DFT results

[HSE06] SrAu4ZnIn (space group I-4m2), neutral Au-on-In antisite, 28-atom cell: near-Fermi-level density of states (DOS, window half-width ≈ 0.4 eV) = 0.290 states/eV per atom
[HSE06] CsCl-type CuPd, substitutional Pt impurity at the Cu site, 12.5% Pt: near-Fermi-level density of states (DOS, window half-width ≈ 0.4 eV) = 0.438 states/eV per atom